DFT results

With hybrid DFT (HSE06), we obtain for orthorhombic KMn2Ti2O7 [Imm2, #44] a sizes of the largest moments within atomic spheres (Mn) of 3.75 μB.